Calculated properties

r2SCAN ΔSCF on r2SCAN+rVV10 geometries gives a surface C atom (bonded to 3 H, and to C of the adsorbate; 1.4 Å above the adsorbate-free surface's top heavy atom) beside reacted acetone (turned into C4H9O (with CH3 from the slab, on Si)) on amorphous SiO2 surface at a coverage of 4.1 Si-CH3 groups per nm² (coverage 0.69 per nm²) (remark: its lab check passed, but had no case like this; one small patch, and a learned potential made the glass; other products may be lower) a BE(C 1s) relative to E_vac of the surface prior to adsorption (single-line experimental calibration) of 289.99 eV.